Computed values

Task: estimate the ωB97M-V/C-PCM//B3LYP-D4 result for Si–O scission in SiO2 by NH2OH(aq) (attacking atom: O, cluster model: Si(OSiH3)F2-OSiH3) (extra explicit waters: 3, etchant: 1 M, mechanism: associative) (remark: this method missed its lab check).
Answer: relative free energy ΔG of the adduct INT3 at 25 °C with the separated reactants as reference 51.5 kJ/mol, ΔG(INT4) vs. separated reactants (adduct, 25 °C) 48.3 kJ/mol, ΔG_TS4 relative to the sum of the isolated reactants (Si-O scission, T = 25 °C) 51.2 kJ/mol and ΔG of the product complex vs. separated reactants (25 °C) 23.3 kJ/mol

Q: What does LC-ωPBE-D3(BJ)/SMD//B3LYP-D4 give for the wet-etch step in which aqueous HF2⁻ breaks the Si-Ge bond of the SiGe cluster model SiF3-GeH3 (extra explicit waters: 3, etchant: 1 M, mechanism: associative) (remark: this method missed its lab check)?
A: The Gibbs free energy of intermediate 3 (bond cleaved, new group on the central atom) relative to the separated reactants at 25 °C is 19.8 kJ/mol and the ΔG‡ of TS4 measured from the separated reactants at 25 °C (step with 2 H transfers) is 24.6 kJ/mol.

Q: What does DLPNO-CCSD(T)/CBS//B3LYP-D4 plus ωB97M-V/SMD solvation give for the H3O⁺-assisted cleavage of the Si–N bond of Si(NH2)(OH)2-NH2 (a Si3N4 model cluster) by HF in water (3 extra explicit H2O, [preassociated etchant] = 1 M, associative mechanism) (remark: this method missed its lab check)?
A: The relative free energy ΔG of the adduct INT3 at 25 °C with the separated reactants as reference is -106.4 kJ/mol, the ΔG_TS4 relative to the sum of the isolated reactants (Si-O scission, T = 25 °C) is -98.8 kJ/mol, the ΔG(INT4) vs. separated reactants (adduct, 25 °C) is -124.3 kJ/mol, the Gibbs energy of the fifth transition state relative to the separated reactants (Si-N breaks and H transfer, 25 °C) is -75.1 kJ/mol and the ΔG of the product complex vs. separated reactants (25 °C) is -161.1 kJ/mol.

Q: What does r2SCAN-D4/SMD//B3LYP-D4 give for the Si-O bond-breaking reaction in wet etching of As-doped oxide (modeled as a SiF3-OAs(OH)2 cluster) by aqueous OH⁻ (extra explicit waters: 3, etchant: 1 M, mechanism: associative) (remark: this method missed its lab check)?
A: The relative free energy ΔG of the adduct INT3 at 25 °C with the separated reactants as reference is -37.0 kJ/mol, the ΔG(INT4) vs. separated reactants (adduct, 25 °C) is -19.3 kJ/mol and the ΔG of the product complex vs. separated reactants (25 °C) is -69.4 kJ/mol.

Q: What does DLPNO-CCSD(T)/CBS//B3LYP-D4 plus ωB97M-V/SMD solvation give for acid hydrolysis of the Si–N bond in the silicon nitride cluster model Si(NH2)2(OH)-N(SiH3)2 by H3O⁺ in aqueous solution (extra explicit waters: 3, etchant: 1 M, mechanism: associative) (remark: this method missed its lab check)?
A: The relative free energy ΔG of the adduct INT3 at 25 °C with the separated reactants as reference is -29.1 kJ/mol, the ΔG‡ of TS4 measured from the separated reactants at 25 °C (step with 3 H transfers) is 21.2 kJ/mol, the ΔG(INT4) vs. separated reactants (adduct, 25 °C) is -39.4 kJ/mol, the free energy of TS5 (Si-N bond breaking) at 25 °C with respect to the separated reactants is -29.4 kJ/mol and the ΔG of the product complex vs. separated reactants (25 °C) is -97.3 kJ/mol.

Q: What does ωB97M-V/C-PCM//B3LYP-D4 give for the aqueous cleavage of the Si-N bond of Si(NH2)2(OH)-NHSiH3 (a cluster model of silicon nitride) by HF2⁻ with NH4⁺ (3 further explicit waters, etchant at 1 mol/L, its parts already together, associative path) (remark: this method missed its lab check)?
A: The relative free energy ΔG of the adduct INT3 at 25 °C with the separated reactants as reference is -42.5 kJ/mol, the G_rel of the 4th TS (H transfer, 25 °C, zero at separated reactants) is -13.0 kJ/mol, the ΔG(INT4) vs. separated reactants (adduct, 25 °C) is -14.4 kJ/mol, the Gibbs free energy of TS5 (H transfer) relative to the separated reactants at 25 °C is -2.0 kJ/mol, the free-energy difference at 25 °C (fifth intermediate, an adduct, minus separated reactants) is -4.5 kJ/mol and the ΔG(isolated reactants → TS6) at 25 °C with the Si-N bond breaking in TS6 is 1.8 kJ/mol.

Q: What does LC-ωPBE-D3(BJ)/SMD//B3LYP-D4 give for Si-N bond breaking in silicon nitride (modeled by the cluster Si(NH2)3-NHSiH3) by H2O with assistance from 1,2-ethanediamine in aqueous solution (extra explicit waters: 3, etchant: 1 M, mechanism: associative) (remark: this method missed its lab check)?
A: The relative free energy ΔG of the adduct INT3 at 25 °C with the separated reactants as reference is -4.7 kJ/mol, the G_rel of the 4th TS (H transfer, 25 °C, zero at separated reactants) is 55.6 kJ/mol, the ΔG(INT4) vs. separated reactants (adduct, 25 °C) is 46.8 kJ/mol, the free-energy difference at 25 °C (fifth intermediate, an adduct, minus separated reactants) is 23.2 kJ/mol, the ΔG(isolated reactants → TS6) at 25 °C with the Si-N bond breaking in TS6 is 37.3 kJ/mol and the ΔG of the product complex vs. separated reactants (25 °C) is -12.0 kJ/mol.

Task: estimate the ωB97M-V/C-PCM//B3LYP-D4 result for Si-O bond breaking by H2O, with assistance from HF, in the water-solvated Si(OH)F2-OSiH3 cluster model of SiO2 (extra explicit waters: 3, etchant: 1 M, mechanism: associative) (remark: this method missed its lab check).
Answer: relative free energy ΔG of the adduct INT3 at 25 °C with the separated reactants as reference 54.4 kJ/mol, ΔG_TS4 relative to the sum of the isolated reactants (Si-O scission, T = 25 °C) 57.2 kJ/mol and ΔG of the product complex vs. separated reactants (25 °C) 45.7 kJ/mol

Task: estimate the PBE0-D3(BJ)/SMD//B3LYP-D4 result for Zr–O bond cleavage in ZrF3-OZr(OH)3 (a cluster model of ZrO2) by H3PO4 in aqueous solution (microsolvated by 3 extra waters, 1 mol/L etchant, metal binds the entering ligand first) (remark: this method missed its lab check; includes the metal's uptake of water; the metal may hold too few waters; forms with a further bridge, which can be much lower, were left out).
Answer: free energy of intermediate 3 with respect to the isolated reactants at 25 °C (bond not yet cleaved, metal bearing a new group other than water) -119.8 kJ/mol, ΔG_TS4 relative to the sum of the isolated reactants (Zr-O scission, T = 25 °C) -64.7 kJ/mol and ΔG of the product complex vs. separated reactants (25 °C) -73.3 kJ/mol

Q: What does ωB97M-V/SMD//B3LYP-D4 give for silicon–oxygen bond rupture in a cluster model of P2O5–SiO2 glass, SiF3-OPO(OH)2, on reaction with the HF2⁻ anion in aqueous media (extra explicit waters: 3, etchant: 1 M, mechanism: associative) (remark: this method missed its lab check)?
A: The relative free energy ΔG of the adduct INT3 at 25 °C with the separated reactants as reference is -84.8 kJ/mol, the ΔG‡ of TS4 measured from the separated reactants at 25 °C (Si–O scission and H transfer) is -55.6 kJ/mol, the ΔG(INT4) vs. separated reactants (adduct, 25 °C) is -76.0 kJ/mol, the Gibbs energy of the fifth transition state relative to the separated reactants (Si-F forms and H transfer, 25 °C) is -54.1 kJ/mol, the free-energy difference at 25 °C (fifth intermediate, an adduct, minus separated reactants) is -108.0 kJ/mol and the ΔG(isolated reactants → TS6) at 25 °C with the Si-O bond breaking in TS6 is -79.8 kJ/mol.

Task: estimate the LC-ωPBE-D3(BJ)/SMD//B3LYP-D4 result for the aqueous cleavage of the Ge-N bond of Ge(OH)3-NH2 (a cluster model of the oxidised surface of a nitride of Ge) by F⁻ (3 further explicit waters, etchant at 1 mol/L, associative path) (remark: this method missed its lab check).
Answer: relative free energy ΔG of the adduct INT3 at 25 °C with the separated reactants as reference 28.6 kJ/mol, ΔG_TS4 relative to the sum of the isolated reactants (Ge-N scission, T = 25 °C) 46.1 kJ/mol and ΔG of the product complex vs. separated reactants (25 °C) -0.2 kJ/mol

Task: estimate the ωB97M-V/C-PCM//B3LYP-D4 result for Si nitride Si-N bond cleavage by NH2O⁻ (Si(OH)3-NH2 cluster, aqueous phase) (extra explicit waters: 3, etchant: 1 M, mechanism: associative) (remark: this method missed its lab check).
Answer: relative free energy ΔG of the adduct INT3 at 25 °C with the separated reactants as reference -12.1 kJ/mol, ΔG_TS4 relative to the sum of the isolated reactants (Si-N scission, T = 25 °C) -11.7 kJ/mol and ΔG of the product complex vs. separated reactants (25 °C) -56.6 kJ/mol

Q: What does r2SCAN-D4/SMD//B3LYP-D4 give for the aqueous cleavage of the In-O bond of In(OH)2(H2O)-OZn(OH)(H2O)2 (a cluster model of an oxide of In, Ga, Zn or Sn, such as IGZO or ITO) by H2O2 (keeping its O-O bond) (microsolvated by 3 extra waters, 1 mol/L etchant, metal binds the entering ligand first) (remark: this method missed its lab check; includes the metal's uptake of water; the metal may hold too few waters; forms with a further bridge, which can be much lower, were left out)?
A: The free energy of intermediate 3 with respect to the isolated reactants at 25 °C (bond not yet cleaved, metal bearing a new group other than water) is 2.7 kJ/mol, the ΔG_TS4 relative to the sum of the isolated reactants (In-O scission, T = 25 °C) is 22.9 kJ/mol and the ΔG of the product complex vs. separated reactants (25 °C) is 3.7 kJ/mol.

Task: estimate the PBE0-D3(BJ)/SMD//B3LYP-D4 result for the aqueous cleavage of the Ge-O bond of Ge(OH)3-OSiH3 (a cluster model of SiGe's oxide) by H2SO4 (3 further explicit waters, etchant at 1 mol/L, its parts already together, associative path) (remark: this method missed its lab check).
Answer: relative free energy ΔG of the adduct INT3 at 25 °C with the separated reactants as reference 33.1 kJ/mol, ΔG_TS4 relative to the sum of the isolated reactants (Ge-O scission, T = 25 °C) 40.9 kJ/mol and ΔG of the product complex vs. separated reactants (25 °C) 34.1 kJ/mol

Task: estimate the r2SCAN-D4/SMD//B3LYP-D4 result for the Si-N cleavage reaction in the SiN_x wet etch by aqueous H3PO4 (model cluster Si(OH)3-NHSiF3) (extra explicit waters: 3, etchant: 1 M, mechanism: associative) (remark: this method missed its lab check).
Answer: relative free energy ΔG of the adduct INT3 at 25 °C with the separated reactants as reference 51.3 kJ/mol, Gibbs energy of the fourth transition state relative to the separated reactants (Si-N breaks and 2 H transfers, 25 °C) 52.4 kJ/mol and ΔG of the product complex vs. separated reactants (25 °C) -20.5 kJ/mol

Q: What does ωB97M-V/SMD//B3LYP-D4 give for Si–O bond cleavage in Si(OH)2F-OSi(OH)3 (a cluster model of SiO2) by NH3 in aqueous solution (extra explicit waters: 3, etchant: 1 M, mechanism: associative) (remark: this method missed its lab check)?
A: The relative free energy ΔG of the adduct INT3 at 25 °C with the separated reactants as reference is 74.9 kJ/mol, the ΔG_TS4 relative to the sum of the isolated reactants (Si-O scission, T = 25 °C) is 80.7 kJ/mol and the ΔG of the product complex vs. separated reactants (25 °C) is 23.9 kJ/mol.

Task: estimate the ωB97M-V/SMD//B3LYP-D4 result for the aqueous cleavage of the Si-O bond of SiF2-O in the ring SiF2O(SiH2O)4 (a cluster model of SiO2) by acid hydrolysis with H3O⁺ (extra explicit waters: 3, etchant: 1 M, mechanism: associative) (remark: this method missed its lab check; probably too high, as the hydronium must stay beside the bond).
Answer: relative free energy ΔG of the adduct INT3 at 25 °C with the separated reactants as reference 73.4 kJ/mol, ΔG_TS4 relative to the sum of the isolated reactants (Si-O scission, T = 25 °C) 76.8 kJ/mol and ΔG of the product complex vs. separated reactants (25 °C) 54.2 kJ/mol

Q: What does PBE0-D3(BJ)/SMD//B3LYP-D4 give for attack by H2O2, with retention of its O–O bond, that ruptures the Ti–O bond of a Ti(OH)3-OTi(OH)3 cluster representing TiO2 in aqueous medium (microsolvated by 3 extra waters, 1 mol/L etchant, metal binds the entering ligand first) (remark: this method missed its lab check; includes the metal's uptake of water; the metal may hold too few waters; forms with a further bridge, which can be much lower, were left out)?
A: The free energy of intermediate 3 with respect to the isolated reactants at 25 °C (bond not yet cleaved, metal bearing a new group other than water) is -20.5 kJ/mol, the G_rel of the 4th TS (H transfer, 25 °C, zero at separated reactants) is 5.0 kJ/mol, the Gibbs energy of the fourth intermediate relative to the separated reactants (with the bond whole and a new group other than water on the metal, 25 °C) is -5.2 kJ/mol, the free energy of TS5 (Ti-O bond breaking) at 25 °C with respect to the separated reactants is 22.8 kJ/mol and the ΔG of the product complex vs. separated reactants (25 °C) is -5.4 kJ/mol.

Q: What does r2SCAN-D4/SMD//B3LYP-D4 give for the Si-N cleavage reaction in the SiN_x wet etch by aqueous HCl (model cluster Si(NH2)2(OH)-NHSiH3) (3 extra explicit H2O, [preassociated etchant] = 1 M, associative mechanism) (remark: this method missed its lab check)?
A: The relative free energy ΔG of the adduct INT3 at 25 °C with the separated reactants as reference is 8.3 kJ/mol, the Gibbs energy of the fourth transition state relative to the separated reactants (Si-N breaks and Si-Cl breaks, 25 °C) is 18.6 kJ/mol and the ΔG of the product complex vs. separated reactants (25 °C) is -41.3 kJ/mol.

Q: What does r2SCAN-D4/SMD//B3LYP-D4 give for the aqueous cleavage of the Si-O bond of SiF3-OSi(CH3)3 (a cluster model of a silylated oxide or low-k film) by acid hydrolysis with H3O⁺ (3 further explicit waters, etchant at 1 mol/L, associative path) (remark: this method missed its lab check; a structure keeps a stray imaginary mode)?
A: The relative free energy ΔG of the adduct INT3 at 25 °C with the separated reactants as reference is 49.7 kJ/mol.

Task: estimate the ωB97M-V/SMD//B3LYP-D4 result for the aqueous cleavage of the Si-N bond of Si(NH2)3-N(SiH3)2 (a cluster model of silicon nitride) by NH2OH (by its O) (extra explicit waters: 3, etchant: 1 M, mechanism: associative) (remark: this method missed its lab check).
Answer: relative free energy ΔG of the adduct INT3 at 25 °C with the separated reactants as reference -2.5 kJ/mol, ΔG_TS4 relative to the sum of the isolated reactants (Si-N scission, T = 25 °C) 63.6 kJ/mol and ΔG of the product complex vs. separated reactants (25 °C) -25.1 kJ/mol

Q: What does r2SCAN-D4/SMD//B3LYP-D4 give for the aqueous cleavage of the Si-N bond of Si(NH2)2F-NHSiH3 (a cluster model of silicon nitride) by HF2⁻ (2 further explicit waters, etchant at 1 mol/L, associative path) (remark: this method missed its lab check)?
A: The relative free energy ΔG of the adduct INT3 at 25 °C with the separated reactants as reference is -25.0 kJ/mol, the ΔG(INT4) vs. separated reactants (adduct, 25 °C) is 1.6 kJ/mol, the Gibbs free energy of TS5 (H transfer) relative to the separated reactants at 25 °C is 6.2 kJ/mol, the free-energy difference at 25 °C (fifth intermediate, an adduct, minus separated reactants) is 10.4 kJ/mol, the ΔG(isolated reactants → TS6) at 25 °C with the Si-N bond breaking in TS6 is 12.0 kJ/mol and the ΔG of the product complex vs. separated reactants (25 °C) is -55.0 kJ/mol.

Q: What does PBE0-D3(BJ)/SMD//B3LYP-D4 give for F⁻-induced Si–N bond scission in Si(OH)3-NH2 (a cluster representing silicon nitride) in water (extra explicit waters: 4, etchant: 1 M, mechanism: associative) (remark: this method missed its lab check)?
A: The relative free energy ΔG of the adduct INT3 at 25 °C with the separated reactants as reference is 4.5 kJ/mol, the ΔG_TS4 relative to the sum of the isolated reactants (Si-N scission, T = 25 °C) is 13.8 kJ/mol and the ΔG of the product complex vs. separated reactants (25 °C) is -34.0 kJ/mol.

Q: What does PBE0-D3(BJ)/SMD//B3LYP-D4 give for the SiON wet-etch step in which HF cleaves the Si-O bond of the model cluster Si(OSiH3)2(NH2)-OSiH3 in water (extra explicit waters: 3, etchant: 1 M, mechanism: associative) (remark: this method missed its lab check)?
A: The relative free energy ΔG of the adduct INT3 at 25 °C with the separated reactants as reference is 14.7 kJ/mol, the ΔG(INT4) vs. separated reactants (adduct, 25 °C) is 15.2 kJ/mol and the ΔG of the product complex vs. separated reactants (25 °C) is -21.1 kJ/mol.

Task: estimate the ωB97M-V/C-PCM//B3LYP-D4 result for the breaking of the Si-O bond in a cluster model of SiGe oxide, SiF3-OGe(OH)3, on reaction with HF in the aqueous phase (extra explicit waters: 3, etchant: 1 M, mechanism: associative) (remark: this method missed its lab check).
Answer: relative free energy ΔG of the adduct INT3 at 25 °C with the separated reactants as reference 9.1 kJ/mol, ΔG(INT4) vs. separated reactants (adduct, 25 °C) 30.5 kJ/mol, free energy of TS5 (Si-O bond breaking) at 25 °C with respect to the separated reactants 35.6 kJ/mol and ΔG of the product complex vs. separated reactants (25 °C) 18.1 kJ/mol

Q: What does ωB97M-V/SMD//B3LYP-D4 give for Ti silicate Ti-O scission by HF2⁻ (Ti(OH)3-OSi(OH)3 cluster, aqueous phase) (microsolvated by 3 extra waters, 1 mol/L etchant, metal binds the entering ligand first) (remark: this method missed its lab check; includes the metal's uptake of water; the metal may hold too few waters; forms with a further bridge, which can be much lower, were left out)?
A: The free energy of intermediate 3 with respect to the isolated reactants at 25 °C (bond not yet cleaved, metal bearing a new group other than water) is -37.0 kJ/mol, the ΔG_TS4 relative to the sum of the isolated reactants (Ti-O scission, T = 25 °C) is -28.8 kJ/mol and the ΔG of the product complex vs. separated reactants (25 °C) is -39.1 kJ/mol.

Q: What does ωB97M-V/C-PCM//B3LYP-D4 give for the wet-etch step in which aqueous HF2⁻ breaks the Zr-O bond of the ZrO2 cluster model Zr(OH)3-OZr(OH)3 (microsolvated by 3 extra waters, 1 mol/L etchant, metal binds the entering ligand first) (remark: this method missed its lab check; includes the metal's uptake of water; the metal may hold too few waters; forms with a further bridge, which can be much lower, were left out)?
A: The free energy of intermediate 3 with respect to the isolated reactants at 25 °C (bond not yet cleaved, metal bearing a new group other than water) is -165.1 kJ/mol, the ΔG‡ of TS4 measured from the separated reactants at 25 °C (step with 2 H transfers) is -113.1 kJ/mol, the Gibbs energy of the fourth intermediate relative to the separated reactants (with the bond whole and a new group other than water on the metal, 25 °C) is -118.5 kJ/mol, the free energy of TS5 (Zr-O bond breaking) at 25 °C with respect to the separated reactants is -103.6 kJ/mol and the ΔG of the product complex vs. separated reactants (25 °C) is -146.7 kJ/mol.

Task: estimate the LC-ωPBE-D3(BJ)/SMD//B3LYP-D4 result for the aqueous cleavage of the Si-N bond of SiF3-NHSiH3 (a cluster model of silicon nitride) by H3PO4 (3 further explicit waters, etchant at 1 mol/L, associative path) (remark: this method missed its lab check).
Answer: relative free energy ΔG of the adduct INT3 at 25 °C with the separated reactants as reference -40.9 kJ/mol, Gibbs energy of the fourth transition state relative to the separated reactants (Si-N breaks and 3 H transfers, 25 °C) 6.3 kJ/mol and ΔG of the product complex vs. separated reactants (25 °C) -47.2 kJ/mol

Task: estimate the LC-ωPBE-D3(BJ)/SMD//B3LYP-D4 result for the wet-etch step in which aqueous HF2⁻ breaks the Hf-O bond of the HfO2 cluster model Hf(OH)3-OHf(OH)3 (microsolvated by 3 extra waters, 1 mol/L etchant, metal binds the entering ligand first) (remark: this method missed its lab check; includes the metal's uptake of water; the metal may hold too few waters; forms with a further bridge, which can be much lower, were left out).
Answer: free energy of intermediate 3 with respect to the isolated reactants at 25 °C (bond not yet cleaved, metal bearing a new group other than water) -165.5 kJ/mol, ΔG_TS4 relative to the sum of the isolated reactants (Hf-O scission, T = 25 °C) -116.5 kJ/mol and ΔG of the product complex vs. separated reactants (25 °C) -121.8 kJ/mol

Task: estimate the ωB97M-V/SMD//B3LYP-D4 result for the aqueous cleavage of the Al-O bond of Al(OH)2(H2O)-OSi(OH)3 (a cluster model of a silicate of Al) by HF2⁻ with NH4⁺ (microsolvated by 3 additional H2O, c(preassociated etchant) = 1 mol/L, entering ligand first adds to the metal center) (remark: this method missed its lab check; includes the metal's uptake of water; the metal may hold too few waters; forms with a further bridge, which can be much lower, were left out).
Answer: free energy of intermediate 3 with respect to the isolated reactants at 25 °C (bond not yet cleaved, metal bearing a new group other than water) -46.4 kJ/mol and ΔG of the product complex vs. separated reactants (25 °C) -56.3 kJ/mol

Q: What does LC-ωPBE-D3(BJ)/SMD//B3LYP-D4 give for the aqueous cleavage of the Si-N bond of SiH(NH2)2-NHSiH3 (a cluster model of hydrogen-rich nitride or polysilazane) by HF with H3O⁺ (3 further explicit waters, etchant at 1 mol/L, its parts already together, associative path) (remark: this method missed its lab check)?
A: The relative free energy ΔG of the adduct INT3 at 25 °C with the separated reactants as reference is -143.6 kJ/mol, the ΔG_TS4 relative to the sum of the isolated reactants (Si-N scission, T = 25 °C) is -117.5 kJ/mol and the ΔG of the product complex vs. separated reactants (25 °C) is -142.5 kJ/mol.

Task: estimate the ωB97M-V/C-PCM//B3LYP-D4 result for Si-Si bond cleavage in SiH2(OH)-SiF3 (a cluster model of silicon) by HF2⁻ in aqueous solution (extra explicit waters: 3, etchant: 1 M, mechanism: associative) (remark: this method missed its lab check).
Answer: Gibbs free energy of intermediate 3 (bond cleaved, new group on the central atom) relative to the separated reactants at 25 °C 1.4 kJ/mol and ΔG of the product complex vs. separated reactants (25 °C) -121.4 kJ/mol